dissociation of Mo(NH3)Cl* into MoCl* and NH3* on Mo/N-terminated β-Mo2N(001) / harmonic transition-state theory on RPBE//rev-vdW-DF2 (remark: the program warned about an electronic state) / log10 of the reverse reaction rate per site in s⁻¹ at unit coverages and 300 °C: 2.6
SiClI3 adsorbed on Si-terminated hexagonal MoSi2(10-11) / rev-vdW-DF2 / adsorption-induced change in zero-point energy: 0.02 eV / net Bader charge of the adsorbate: 0.02 e / work function shift on adsorption at 1 adsorbate per 1.07 nm²: -0.15 eV / harmonic ν_max of the adsorbate: 536 cm-1
the reaction Mo(CH2CHCH2)(CO)* → Mo(CH2CHCH2)* + CO* on Mo(111) / harmonic transition-state theory on rev-vdW-DF2 (remark: this method missed its lab check on barriers; the saddle has no imaginary mode on a rigid slab) / log10 k_f(200 °C) in s⁻¹: 12.1 / log10 k_f(300 °C) in s⁻¹: 12.3 / log10 k_f(400 °C) in s⁻¹: 12.3 / log10 of the reverse reaction rate per site in s⁻¹ at unit coverages and 300 °C: 10.7
surface of dried amorphous SiO2, with exposed Si atoms under strain and 1.4 free OH per square nanometre, surface Si atom (bonded to 4 O, and to O of the adsorbate; 1.5 Å below the adsorbate-free surface's top heavy atom) beside intact adsorbed HCOOH, coverage 0.69 per nm² / HSE06 ΔSCF on r2SCAN+rVV10 geometries (remark: its lab check passed, but had no case like this; one small patch, and a learned potential made the glass; the surface is metastable, as it has a lower form; at best metastable, as a reacted form is lower) / Si 2p3/2 binding energy (referenced to the vacuum level of the adsorbate-free surface, calibrated to one measured line): 109.76 eV / binding energy offset of the silicon 2p3/2 photoemission peak from the substrate's own peak: 0.91 eV
Ge, Ar_i migration, path: the lowest for long-range travel, charge 0 / HSE (remark: the same calculation in r2SCAN missed its lab check) / lowest eigenvalue of the saddle-point elastic dipole tensor relative to the orientation-averaged ground state (positive for lattice expansion): -11.7 eV / second-largest eigenvalue of the migration dipole tensor P_sad − ⟨P_gs⟩, ground state averaged over its orientations, positive sign for dilation: 7.8 eV / largest principal value of the saddle-point elastic dipole tensor relative to the orientationally averaged ground-state dipole tensor (positive for lattice expansion): 7.8 eV
the gas-phase dissociative electron attachment e⁻ + CuEt → Cu⁻ + C2H5 / B2GP-PLYP-D3(BJ)//ωB97X-D3(BJ) (remark: not checked against measurements) / E_th (thermochemical, 0 K): 1.13 eV
an O vacancy with added N near the interface of amorphous HfO2 on amorphous InGaZn4O7, 6.7 Å into the amorphous InGaZn4O7 from interface 1 / HISS (remark: one site in one model; a metastable level in HSE06; the same calculation in HSE06 missed its lab check) / 0/-1 trap level above the valence band edge of amorphous InGaZn4O7: 2.14 eV
C2H5 adsorbed on Al-terminated Al3Ti(110) / rev-vdW-DF2 / net Bader charge of the adsorbate: -0.70 e / work function shift on adsorption at 1 adsorbate per 1.4 nm²: 0.05 eV / harmonic ν_max of the adsorbate: 2973 cm-1
L12 ZrRh3 (Pm-3m), averaged over orientations, single crystal with fully diffuse surfaces / r2SCAN + a Boltzmann size-effect model (remark: not checked against measurements; its bulk resistivity comes from a calculation that missed its lab check) / thin-film resistivity at 295 K and 5 nm thickness: 19.5 μΩ·cm / thin-film resistivity at 295 K and 10 nm thickness: 15.6 μΩ·cm / thin-film resistivity at 295 K and 20 nm thickness: 13.6 μΩ·cm / thin-film resistivity at 295 K and 50 nm thickness: 12.4 μΩ·cm
Ga-Zn-O in the amorphous phase (Ga:Zn at. ratio 1:2), O atom (bonded to 4 Zn; 3.33 Å from the defect) at an O vacancy holding one H (charge -1; as H on metal; the missing O was bonded to 4 Zn; nearest metals Zn at 1.6 Å, Zn at 1.8 Å, Zn at 1.9 Å, Zn at 2.1 Å and Zn at 2.9 Å) / r²SCAN (remark: not checked against measurements; a learned potential made the glass; it may ionize in a larger cell; metals trap two of the electrons, and in HSE06 such forms are almost never as stable as charge +1; without the cell's charged background, about 0.2 eV higher per unit of positive charge; with the core hole its sign may differ) / initial-state O 1s binding energy relative to the average for oxygen in the defect-free film: -0.21 eV / initial-state contribution to the O 1s binding energy shift, referenced to the same atom with no defect present: -0.11 eV
monoclinic HfO2, carbon dopant on an oxygen site, on the O site with 3 Hf neighbours at a mean 2.08 Å, net spin 1 μB at charge +5 and 0 μB at charge +4 / HSE (remark: it has rearranged away from the named sites; one charge is never the lowest (negative U); such values missed their lab check) / ΔE_rel at q = +4, initial geometry q = +5: 2.93 eV
amorphous oxide with a metal composition of In:Ga:Zn = 1:1:2, Ga atom (bonded to 4 O at 1.82 to 1.89 Å), defect-free, quenched sample 5 / LAK on r2SCAN geometries (remark: such values missed their lab check; a learned potential made the glass) / ⁷¹Ga QCC (C_Q): 17.0 MHz
Zr2Al2O7 in the amorphous state, reaction Al-O + NH3 → Al-NH2 + H-O of one molecule with one Al-O bond, mean over 3 typical bonds / r2SCAN+rVV10 (remark: barely checked against measurements; a learned potential made the glass; probably about 0.2 eV too low, to judge by coupled cluster on molecules; the search is unsure in glasses with a metal; at some sites the attacked bond doesn't fully break; at some sites it includes a lasting rearrangement of the glass) / reaction barrier measured from the free molecule and the empty glass: 2.52 eV
TiRuSi (Pnma), r2SCAN structure, axes b < a < c / LAK + Boltzmann transport with a constant mean free path (remark: not checked against measurements) / transverse orbital magnetoresistance ratio averaged over three axes for field times mean free path of 100 T nm: 1.7 % / transverse orbital magnetoresistance ratio averaged over three axes for field times mean free path of 1000 T nm: 66 % / three-axis-averaged longitudinal orbital magnetoresistance at Bλ = 100 T·nm: 0.47 % / three-axis-averaged longitudinal orbital magnetoresistance at Bλ = 1000 T·nm: 8.1 %
Ir2Zn11 (I-43m, no. 217) / r2SCAN+rVV10//rev-vdW-DF2 (remark: not checked against measurements) / Δ_fH at T = 298 K within the harmonic approximation: -0.221 eV/atom
neutral complex [Ba(OH)2(H2O)6] in water, square antiprismatic, singlet / ωB97M-V/SMD//B3LYP-D4 with 12 explicit outer waters / combined IAO charge of all outer-sphere H2O molecules: 0.05 e